GGA-PBE run on Zr2NbN3 in P-3m1, no. 164, carbon substituting for nitrogen (C_N) (next to 6 Zr), 1 in 12 (remark: doubtful: it includes the strain energy of another functional's geometry) finished: substitution energy = 1.73 eV
GGA-PBE run on FePd in R-3m, no. 166, manganese substituting for iron (Mn_Fe), 1 in 16 finished: substitution energy = 0.00 eV
DFT-LDA run on GaAlAs2 in P3m1, Ti substituting for Ga (site 3 of 3), 1 in 9 (remark: doubtful: it includes the strain energy of another functional's geometry) finished: substitution energy = 0.71 eV
r²SCAN+rVV10 run on hexagonal GeSb4Te7 in P-3m1, no. 164, bismuth substituting for antimony (Bi_Sb) (site 2 of 2), 1 in 16 (remark: doubtful: it includes the strain energy of another functional's geometry) finished: substitution energy = -0.32 eV